an isolated pair of neutral Be and Cs atoms, lowest electronic state found, classical scattering by the repulsive part of the potential, Cs striking Be at rest, by laboratory energy by scalar-relativistic r²SCAN (remark: not checked against measurements) -> S_n at 1575 eV 547 eV Å², S_n at 4724 eV 839 eV Å², S_n at 15747 eV 1210 eV Å², S_n at 47242 eV 1470 eV Å²
an isolated pair of neutral C and Rh atoms, lowest electronic state found, classical scattering by the repulsive part of the potential, C striking Rh at rest, by laboratory energy by scalar-relativistic r²SCAN (remark: not checked against measurements) -> S_n at 112 eV 47.7 eV Å², S_n at 335 eV 89.6 eV Å², S_n at 1117 eV 145 eV Å², S_n at 3350 eV 192 eV Å²
an isolated pair of neutral He and O atoms, lowest electronic state found, classical scattering by the repulsive part of the potential, O striking He at rest, by laboratory energy by scalar-relativistic r²SCAN (remark: not checked against measurements) -> S_n at 500 eV 87.2 eV Å², S_n at 1499 eV 124 eV Å², S_n at 4997 eV 133 eV Å², S_n at 14991 eV 102 eV Å²
neutral He atom interacting with a neutral Re atom in vacuum, lowest electronic state found, classical scattering by the repulsive part of the potential, He striking Re at rest, by laboratory energy by scalar-relativistic r²SCAN (remark: not checked against measurements) -> S_n at 102 eV 7.23 eV Å², S_n at 306 eV 11.4 eV Å², S_n at 1021 eV 16.5 eV Å², S_n at 3064 eV 19.9 eV Å²
neutral Br atom interacting with a neutral Tl atom in vacuum, lowest electronic state found, classical scattering by the repulsive part of the potential, Tl striking Br at rest, by laboratory energy by scalar-relativistic r²SCAN (remark: not checked against measurements) -> S_n at 356 eV 751 eV Å², S_n at 1067 eV 1450 eV Å², S_n at 3558 eV 2770 eV Å², S_n at 10673 eV 4550 eV Å²
an isolated pair of neutral Mg and Si atoms, lowest electronic state found, classical scattering by the repulsive part of the potential, Mg striking Si at rest, by laboratory energy by scalar-relativistic r²SCAN (remark: not checked against measurements) -> S_n at 187 eV 235 eV Å², S_n at 560 eV 383 eV Å², S_n at 1865 eV 560 eV Å², S_n at 5596 eV 661 eV Å²
an isolated pair of neutral Sr and Bi atoms, lowest electronic state found, classical scattering by the repulsive part of the potential, Sr striking Bi at rest, by laboratory energy by scalar-relativistic r²SCAN (remark: not checked against measurements) -> S_n at 142 eV 353 eV Å², S_n at 426 eV 657 eV Å², S_n at 1419 eV 1220 eV Å², S_n at 4258 eV 2000 eV Å²
neutral Ru atom interacting with a neutral Ag atom in vacuum, lowest electronic state found, classical scattering by the repulsive part of the potential, Ag striking Ru at rest, by laboratory energy by scalar-relativistic r²SCAN (remark: not checked against measurements) -> S_n at 207 eV 504 eV Å², S_n at 620 eV 972 eV Å², S_n at 2067 eV 1880 eV Å², S_n at 6202 eV 3110 eV Å²
an isolated pair of neutral Cl and Pb atoms, lowest electronic state found, classical scattering by the repulsive part of the potential, Cl striking Pb at rest, by laboratory energy by scalar-relativistic r²SCAN (remark: not checked against measurements) -> S_n at 117 eV 137 eV Å², S_n at 351 eV 250 eV Å², S_n at 1171 eV 446 eV Å², S_n at 3513 eV 682 eV Å²
neutral N atom interacting with a neutral Si atom in vacuum, lowest electronic state found, classical scattering by the repulsive part of the potential, N striking Si at rest, by laboratory energy by scalar-relativistic r²SCAN (remark: not checked against measurements) -> S_n at 150 eV 130 eV Å², S_n at 450 eV 196 eV Å², S_n at 1499 eV 273 eV Å²
an isolated pair of neutral Br and Y atoms, lowest electronic state found, classical scattering by the repulsive part of the potential, Y striking Br at rest, by laboratory energy by scalar-relativistic r²SCAN (remark: not checked against measurements) -> S_n at 211 eV 518 eV Å², S_n at 634 eV 933 eV Å², S_n at 2113 eV 1610 eV Å², S_n at 6338 eV 2550 eV Å²
neutral As atom interacting with a neutral Sb atom in vacuum, lowest electronic state found, classical scattering by the repulsive part of the potential, Sb striking As at rest, by laboratory energy by scalar-relativistic r²SCAN (remark: not checked against measurements) -> S_n at 263 eV 588 eV Å², S_n at 788 eV 1120 eV Å², S_n at 2625 eV 2100 eV Å², S_n at 7875 eV 3290 eV Å²